Calculated properties

[DFT (r2SCAN)] wurtzite GaN, In–Si defect pair (In_Ga–Si_Ga), charge +1, atom: N with 1 Si at 1.76 Å, 2 Ga at 1.99 to 2.00 Å and 1 In at 2.15 Å, 1.8 Å from the defect: QTAIM atomic charge of N in the ground state = -1.85 e, N Bader charge variation ΔQ with respect to the perfect lattice = -0.24 e
[DD-PBE0 on HSE06 geometries] diamond cubic Si, Ag substitutional (Ag_Si), charge +1, spin 1, about Cs symmetry, nucleus: Si with 4 Si at 2.34 to 2.38 Å, 6.09 Å from the atom with the most spin (remark: the ground state is unsure; the isotropic part lacks core polarization): isotropic part of the ²⁹Si hyperfine tensor = -2.96 MHz, b(²⁹Si) (A∥ = a + 2b) = -1.34 MHz
[HSE06 on r2SCAN geometries] a-Ga-Zn-O (cation ratio Ga:Zn = 5:1), O atom (bonded to 3 Ga; 2.23 Å from the defect) at an O vacancy holding one H (charge +1; as H on metal; the missing O was bonded to 3 Ga; nearest metals Ga at 1.9 Å, Ga at 2.0 Å, Ga at 2.3 Å, Ga at 3.4 Å and Ga at 3.4 Å) (remark: such values missed their lab check; a learned potential made the glass): ¹⁷O quadrupolar coupling constant C_Q = 5.22 MHz
[r2SCAN-D4/SMD//B3LYP-D4] HCl-induced Ge–Cl bond rupture in Ge(OH)₃-Cl in aqueous media, explicit solvation by 3 extra waters, 1 molar etchant in preassociated form, associative channel (remark: this method missed its lab check; in ωB97M-V/SMD it lies below a neighboring minimum, so is no barrier from that side): first transition-state free energy referenced to the reactants at infinite separation (germanium–chlorine bond formation, 25 °C) = 19.4 kJ/mol, G_rel(TS2) at 25 °C (Ge–Cl bond rupture, isolated reactants = 0) = 19.7 kJ/mol
[DD-PBE0 on HSE06 geometries] h-BN (space group P6₃/mmc), Mg–N defect pair (Mg_B–N_B), at the measured lattice, charge 0, spin 1/2, about C1 symmetry, nucleus: N with 1 N at 1.39 Å and 2 B at 1.45 to 1.47 Å, 1.39 Å from the atom with the most spin: isotropic part of the nitrogen-14 hyperfine tensor = 2.42 MHz, ¹⁴N dipolar HFCC A_dip (A∥ = A_iso + 2A_dip) = 4.08 MHz, e²Qq/h (¹⁴N) = 5.04 MHz, Voronoi spin population of the atom = 0.064 electrons
[DFT (PBEsol)] Cu (space group Fm3̄m), random substitution of copper by indium, 25.0 defects per 100 lattice sites (remark: the lattice partly rebuilt itself on relaxing; a cell changed shape, which a film might not allow): N(EF) = 0.31 states/(eV atom)
[HSE06 on r2SCAN geometries] a-In-Zn-O (cation ratio In:Zn = 2:1), O atom (bonded to 2 In and 2 Zn at 1.94 to 2.19 Å), quenched sample no. 3, free of defects (remark: such values missed their lab check; a learned potential made the glass): ¹⁷O quadrupolar coupling constant C_Q = 1.50 MHz
[r2SCAN molecular dynamics] Cl-modified GaAs(110) (8.9 Cl nm⁻² added to the bare surface), recoil ejection of GaCl3 from the surface, 0.6829 eV center-of-mass recoil of GaCl₃ along the outward normal, with its Ga atom 1.78 Å below the highest atom and 1 Ga-Cl bond to the substrate, cell area 1.35 nm², T = 0 K, one trajectory: change in potential energy ΔU at t = 60.88 fs = 0.13 eV, change in potential energy ΔU at t = 136.79 fs = 0.28 eV, change in potential energy ΔU at t = 226.1 fs = 0.38 eV, change in potential energy ΔU at t = 333.27 fs = 0.44 eV, change in potential energy ΔU at t = 471.7 fs = 0.48 eV
[hybrid DFT (HSE06)] oxygen vacancy near the Al₂O₃/Si(001) interface, lower Si(001) face, interface 2 with a-Al₂O₃, site 6.7 Å into the Al₂O₃, bonded to 3 Al (remark: one site in one model; this method missed its lab check): +1/0 CTL with respect to the VBM of Si = 0.89 eV, (+1/0) charge transition level below the CBM of Si = 0.23 eV, +1/0 trap level above the valence band edge of amorphous Al₂O₃ = 3.78 eV, energy from the +1/0 transition level up to the amorphous Al₂O₃ CBM = 1.66 eV
[LAK ΔSCF on r2SCAN geometries] amorphous Ga-Zn oxide (Ga:Zn = 1:2), Zn atom (neighbours O at 1.85, 1.85 and 1.91 Å; nearest metal Zn at 2.96 Å; 2.18 Å from the defect) at an O vacancy (charge +2; the missing O was bonded to 1 Ga and 2 Zn; nearest metals Zn at 1.8 Å, Ga at 1.9 Å, Zn at 2.2 Å, Ga at 3.1 Å and Zn at 3.4 Å) (remark: not checked against measurements; a learned potential made the glass; includes a lasting rearrangement of the glass; without the cell's charged background, about 0.2 eV higher per unit of positive charge): Zn 2p binding energy relative to the average for zinc in the defect-free film = 0.93 eV
[HISS] H-decorated V_O near the interface of HfO₂/SiO₂/Si(001), model 2, 0.8 Å into amorphous SiO₂ from interface 1, the upper Si(001) face against SiO₂ (remark: one site in one model; the passivant doesn't stay bonded at the defect; its depth differs with its charge; the same calculation in HSE06 missed its lab check): +1/-1 CTL with respect to the VBM of Si = 0.80 eV
[DFT (PBEsol)] (101̄0) face of beta-Si₃N₄ carrying 4.5 NH₂ sites and 4.5 NH sites per nm², band of the antisymmetric N-H stretch of hydrogen-bonded NH2 bonded to Si (2 modes per cell) at the reacting site before the step N-H* + SiMe3(NMe2) → N-SiMe3* + HNMe2, A_cell = 1.3 nm² (remark: such values missed their lab check in r2SCAN+rVV10): intensity-weighted average harmonic wavenumber = 3439 cm^-1
[DFT (r2SCAN)] TiSi (space group Pnma), Cd diffusion via vacancies, replacing silicon, paired with a silicon vacancy, axes b < c < a, rich limits from the pure elements or spontaneous vacancy formation, competing compounds not considered (remark: this method missed its lab check; an upper bound; diffusion in real samples may be far faster): diffusion activation energy at the equilibrium vacancy concentration under Ti-rich conditions = 4.25 eV, diffusion activation energy at the equilibrium vacancy concentration under Si-rich conditions = 5.86 eV
[DFT (r2SCAN)] amorphous multicomponent oxide with In, Ga and Zn cations in a mole ratio of 4:1:1, In atom (bonded to 6 O; to 5 O without the defect; 2.95 Å from the defect) at interstitial H (charge -1; as a hydroxyl; nearest metals Zn at 2.4 Å, In at 2.6 Å, In at 2.7 Å, In at 3.0 Å and In at 3.3 Å) (remark: not checked against measurements; a learned potential made the glass; metals trap two of the electrons, and in HSE06 such forms are almost never as stable as charge +1; includes a lasting rearrangement of the glass; without the cell's charged background, about 0.2 eV higher per unit of positive charge; with the core hole its sign may differ): initial-state contribution to the In 1s binding energy shift from the average over In atoms in the defect-free film = 0.26 eV, initial-state In 1s core-level shift (CLS) from the same atom's binding energy in the pristine structure = 0.13 eV
[LC-ωPBE-D3(BJ)/SMD//B3LYP-D4] aqueous Sc-O scission with H₃PO₄ as the etching species (ScF₂(H₂O)-OSc(OH)₂(H₂O) cluster for Sc₂O₃), 3 additional explicit water molecules, 1 M etchant, pathway in which the metal first binds the incoming group (remark: this method missed its lab check; includes the metal's uptake of water; the metal may hold too few waters; forms with a further bridge, which can be much lower, were left out): ΔGRC relative to isolated reactants (T = 25 °C) = -117.8 kJ/mol, first transition-state free energy referenced to the reactants at infinite separation (scandium–oxygen bond formation, 25 °C) = -104.8 kJ/mol, Gibbs free energy at 25 °C of intermediate Int1 (after the metal binds a new ligand other than water, before bond cleavage) referenced to the infinitely separated reactants = -148.0 kJ/mol, ΔG of the second intermediate vs. separated reactants (bond intact, new ligand other than H2O on the metal, 25 °C) = -119.0 kJ/mol, free energy of the third transition state (Sc-O bond breaking) with respect to the isolated reactants at 25 °C = -106.7 kJ/mol, G(product complex) − G(separated reactants) at 25 °C = -115.8 kJ/mol
[transition-state theory on r2SCAN+rVV10] Si-rich hydrogenated amorphous silicon nitride (a-SiN:H, 13 at.% H, Si₅₂N₅₆H₁₆ supercell), reaction Si-N + HCl → Si-Cl + H-N of one molecule with one Si-N bond, at one 1.78 Å bond selected for its low-energy transition state, attacked Si coordinated to 3 N and 1 Si, leaving N to 3 Si at 103° and 113° to that bond (remark: not checked against measurements; the glass is a bond-switching model; may be several orders of magnitude too high; the attacked bond doesn't fully break; no tunnelling or back reaction): log10 of the rate constant in s⁻¹ from the pre-reaction complex at 25 °C = 11.0, log10 per-bond rate (s⁻¹, equilibrated with 1 bar of gas, 25 °C) = 10.5
[DD-r2SCAN] baddeleyite-type HfO₂, Lu–Lu defect pair (Lu_Hf–Lu_Hf), μ_tot(q = +1) = 1 μB, μ_tot(q = 0) = 0 μB: mass-weighted displacement ΔQ between charge states +1 and 0 = 3.63 amu^½ Å, peak atomic displacement for the +1/0 charge-state pair = 0.19 Å
[rev-vdW-DF2] surface reaction Al(CH₃)₃Cl(ads) + MoCl₄(ads) → Al(CH₃)₂Cl(ads) + Mo(CH₃)Cl₄(ads) on Mo(111) (remark: this method missed its lab check; the path may rise further; the barrier may be far too high, as the path may not begin at the reactant's lowest pose; only an estimate, as no saddle converged; further bonds break past the saddle): ΔE‡ from the separately adsorbed reactants = 0.58 eV
[r2SCAN+rVV10 on rev-vdW-DF2 geometries] clean rutile SnO₂(110), ordered monolayer of the carboxylic acid C3H6O2 (R-COOH → RCOO* + H*, R = ethyl, H* on a surface anion) (remark: not checked against measurements; sensitive to the slab's thickness; a small difference, which magnifies errors; at one density or more, not every molecule is bonded to the surface; at one density or more, protons moved, so the layer isn't quite the equation's product): ΔE_rxn per additional molecule for a coverage change from 3.11 to 4.66 nm⁻² (exothermic if negative) = -1.0 eV
[ωB97M-V/C-PCM//B3LYP-D4 with no outer waters] aqueous half-reaction [VOF(OH)2] + 2 H2O + H⁺ + e⁻ ⇌ [VOF(OH)(H2O)3] (remark: the same calculation in ωB97M-V/SMD missed its lab check): standard reduction potential on the SHE scale = 0.59 V
[r2SCAN ΔSCF on r2SCAN+rVV10 geometries] hydroxylated α-Al₂O₃(0001) surface with 15.3 bridging OH groups per nm², C atom (in C4H13AlN; bonded to 3 H and N; one of 2 alike) of the adsorbed product of the step O-H* + AlH3(NEtMe2) → O-AlH2(NEtMe2)* + H2, adsorbate coverage of 0.73 per nm² (remark: its lab check passed, but had no case like this; the product may have lower forms): C 1s core ionization energy (relative to the vacuum level of the surface with no adsorbate, calibrated using one experimental peak) = 290.18 eV
[hybrid DFT (HSE06)] BiSbTe3 (space group P2/m), W on Bi's site, an ordered alloy (remark: an unsure finite-size correction; spin-orbit coupling matters here, and is left out; less sure for a partly filled d or f shell; a charge may not be stable; this method missed its lab check): (+2/+1) level relative to the valence band maximum = 0.03 eV, (+2/+1) level's depth below the conduction band minimum = 0.60 eV, (+1/0) level relative to the valence band maximum = 0.04 eV, (+1/0) level's depth below the conduction band minimum = 0.59 eV
[one-shot HSE06 on r2SCAN+rVV10 orbitals and geometries] a free-standing (110) film of 6 cation layers cut from rutile (P42/mnm) TiO2, 2×1 cell, bare, doped with 1 Be for Ti and 1 O vacancy per 38 Å² cell, dopants in the outermost cation layer (remark: not checked against measurements; one-shot gaps come out too wide in this compound; the k-mesh can miss a band edge): electron affinity Eea of the film face nearer the dopant atoms = 4.49 eV, electron affinity χ on the far side of the film = 4.39 eV, calculated band gap (counting any surface states) = 3.93 eV
[ωB97X-D3(BJ)] gas-phase abstraction Ru(PhEt)(chd) + F → Ru(cyclo[C(CH2CH2)CHCHCHCHCH])(chd) + HF, PhEt: ethylbenzene, chd: 1,3-cyclohexadiene: S(products) − S(reactants) at 298 K and 1 bar = 20.1 J/(mol K), ZPE correction to ΔH_rxn = -14.7 kJ/mol
[r2SCAN+rVV10] polar orthorhombic (Pca21) HfO₂ with Y on 6.25% of the cation sites and Ta on 6.25% of the cation sites, (001) film, -2% biaxial strain, Hf₂₈Y₂Ta₂O₆₄ SQS cell, homogeneous polarization switching via Pbcm with O crossing the cation planes (remark: this method missed its lab check; real films switch at far lower fields): forward-switching intrinsic Ec, from the steepest gradient of the energy–polarization path = 20.4 MV/cm, intrinsic Ec from the steepest slope of the path (backward) = 20.9 MV/cm
[ωB97M-V/SMD//B3LYP-D4 with no outer waters] the aqueous equilibrium [Ce(C5H7O2)(H2O)7]²⁺ + C5H7O2⁻ ⇌ [Ce(C5H7O2)2(H2O)4]⁺ + 3 H2O, ligand, in any protonation state: acetylacetonate (remark: this method missed its lab check; the method's mean absolute error on like measurements is 9.3 log units): log10 of the stability constant at 25 °C = 11.1, standard molar Gibbs energy of reaction at 25 °C = -63.4 kJ/mol
[one-shot HSE06 on r2SCAN+rVV10 orbitals and geometries] freestanding (111)-oriented ZrO₂ thin film 6 cation layers thick, cut from the ferroelectric orthorhombic Pca2_1 phase, Ps ∥ c, OH⁻-covered positive face and H⁺-covered negative face (1 each), 2 Gd on Zr and 1 V_O per 46 Å² cell, dopants in the surface cation layer under the OH⁻ (remark: not checked against measurements; includes a lasting rearrangement of the host): energy of solution of bixbyite Gd₂O₃ with formation of monoclinic ZrO₂ = -0.935 eV per Gd
[DFT (PBEsol)] a-InGaZnO₄ (6.9 OH/nm²), band of the bend of OH bonded to two Zn (the lower in wavenumber of 2 such; one mode per cell) at the reacting site before the step O-H* + O-ZnEt* → (O)2Zn* + C2H6 (earlier: ZnEt2 binds at O-H and loses Et as C2H6), A_cell = 1.2 nm² (remark: such values missed their lab check in r2SCAN+rVV10; one small patch, and a learned potential made the glass; less sure, as it couples to atoms that were held): wave number (harmonic) = 660 cm^-1
[TASK on r2SCAN geometries] Ta-doped In₂O₃ (Ia-3, 4.8×10²⁰ cm⁻³, 1.56% of In sites substituted), periodic supercell, dopant charge state q = 0, site next to 6 O, undoped r2SCAN cell parameters, site point group 2, SOC not included (remark: not checked against measurements; another form is close in energy, and other methods may prefer it): band centre of the second-lowest Ta d impurity band in the conduction band above the VBM = 5.33 eV, bottom of the second Ta d level from the bottom in the conduction band, referenced to the valence band maximum = 5.26 eV, highest energy of the second Ta d-like level from the bottom in the conduction band above the top of the valence band = 5.41 eV, electron filling of the second-lowest Ta d-derived level in the conduction band = 0.0 %, Ta projection of the second-lowest Ta d-like band in the CB = 50 %
[r2SCAN molecular dynamics] bare monoclinic ZrO₂(001) in a rearranged form, recoil ejection of O from the surface, 1.07 nm² slab at 0 K, outermost O launched along the outward normal, 2 bonds to substrate Zr (remark: not checked against measurements; from the kinematics of one elastic head-on hit from behind, so not a sputtering threshold): E_min for He ions to deliver the threshold recoil = 15.6 eV, E_min for Ne ions to deliver the threshold recoil = 10.1 eV, E_min for Ar ions to deliver the threshold recoil = 12.2 eV, E_min for Kr ions to deliver the threshold recoil = 18.5 eV, E_min for Xe ions to deliver the threshold recoil = 25.8 eV, minimum incident electron energy to transfer the threshold recoil energy = 68.3 keV
[LAK on r2SCAN geometries] amorphous In-Ga-Zn oxide (In:Ga:Zn = 1:2:1), O atom (bonded to 1 In and 2 Ga; 3.22 Å from the defect) at interstitial H (charge -1; as a hydroxyl; nearest metals Ga at 2.3 Å, Ga at 2.4 Å, In at 2.5 Å, Ga at 2.6 Å and In at 2.9 Å) (remark: such values missed their lab check; a learned potential made the glass; metals trap two of the electrons, and in HSE06 such forms are almost never as stable as charge +1; includes a lasting rearrangement of the glass): ¹⁷O quadrupolar coupling constant C_Q = 5.53 MHz
[HSE06 on r2SCAN geometries] amorphous Ga-Zn oxide (Ga:Zn = 2:1), O atom (of a hydroxyl; neighbours Ga at 1.86 Å (which has 5 O), Ga at 1.93 Å (5 O); H at 0.994 Å; 0.99 Å from the defect) at interstitial H (charge -1; as a hydroxyl; nearest metals Ga at 2.4 Å, Ga at 2.4 Å, Ga at 2.7 Å, Zn at 2.8 Å and Ga at 3.1 Å) (remark: such values missed their lab check; a learned potential made the glass; metals trap two of the electrons; includes a lasting rearrangement of the glass): ¹⁷O quadrupolar coupling constant C_Q = 6.08 MHz, electric field gradient asymmetry parameter = 0.73